When a (010) slab of orthorhombic NbCoRu [#74] is calculated with r²SCAN, the surface energy σ is 2.66 J/m2.
We ran GGA-PBEsol on inverse Heusler Fe<sub>2</sub>CoSi and found that its shear modulus of elasticity is 104 GPa and its modulus of elasticity is 274 GPa.
We ran r²SCAN+rVV10 on tetragonal Zr<sub>5</sub>SiSb<sub>2</sub> [#140] and found that its mean atomic volume is 20.8 Å^3/atom.
When a (51-2) slab of monoclinic CuCdAlTe<sub>3</sub> [#8] is calculated with r²SCAN, the surface energy σ is 0.35 J/m2.
When tetragonal Rb<sub>2</sub>CdSnTe<sub>4</sub> [#121] is calculated with HSE06+D3, the mean atomic volume is 33.7 Å^3/atom.
When a (001) slab of tetragonal Cs<sub>4</sub>Mn<sub>3</sub>Cl<sub>10</sub> [#139] is calculated with the study of adsorption in HSE06+D4 (starting from r²SCAN's structures), the E<sub>ads</sub> of CO (HSE06+D4) is -0.14 eV.
When triclinic AuAl<sub>7</sub>W<sub>12</sub>O<sub>48</sub> [#1] is calculated with r²SCAN, the shear modulus of elasticity is 35 GPa and the modulus of elasticity is 79 GPa.
We ran r²SCAN on FePd15Cu4 [P4/mmm] and found that its net magnetization is 0.00 Bohr magnetons per atom.
When rhombohedral TlHoTe<sub>2</sub> [#166] is calculated with derived from a search for surface states (r²SCAN+rVV10) (remark: a narrow gap among heavy atoms, without spin-orbit coupling; 4f levels left out), the bulk bandgap retention at the surface with a semilocal functional is 100 %.
When tetragonal Cu<sub>6</sub>SnWS<sub>8</sub> [#115] is calculated with r²SCAN, the mean atomic volume is 18.7 Å^3/atom.
We ran r²SCAN+rVV10 on tetragonal Co<sub>2</sub>B [#140] and found that its mass density is 8.34 g cm⁻³, its energy above the convex hull of competing phases is 7 meV per atom, its atomisation energy per atom is 5.62 eV atom⁻¹ and its density of states at the Fermi energy is 0.41 per eV per atom. In experiments on it, the density is 8100 kg/m³.
We ran r²SCAN on monoclinic La<sub>5</sub>Si<sub>3</sub> [#12] and found that its E<sub>f</sub> is -0.66 eV atom⁻¹.
We ran HSE on tetragonal Ag<sub>2</sub>MgGeO<sub>4</sub> [#82] and found that its p-type Fermi surface complexity factor calculated with the HSE06 hybrid functional is 4.3, its HSE06 hole effective mass along the lightest direction is 2.24 mₑ, its HSE06-calculated hole mass m<sub>h</sub> along the highest-mass direction is 47.69 mₑ, its minimum same-k energy spacing between the topmost valence band and the next near the valence band maximum in HSE06 is 0.13 eV, its assured valence-band Fermi surface complexity factor N<sub>v</sub>*K* from HSE06 is 4.0 and its assured hole density-of-states effective mass (HSE06) is 6.96 mₑ.
When the neutral point defect Va<sub>Ta</sub> in monoclinic Zr<sub>2</sub>Ta<sub>3</sub>Ge<sub>4</sub> [#14] (μ_Ta at the Ta-rich limit) is calculated with r²SCAN, the formation enthalpy is 0.92 eV.
We ran r²SCAN on Cs2Ag2TiS4 [P42/mcm] and found that its incompressibility is 26 GPa.
When Cu2ZnSiTe2Se2 [C2] (carriers: holes) is calculated with HSE06 with spin-orbit coupling where it matters, at 300 K, the valence-band DOS effective mass m<sub>d</sub>* from HSE06 is 0.42 mₑ.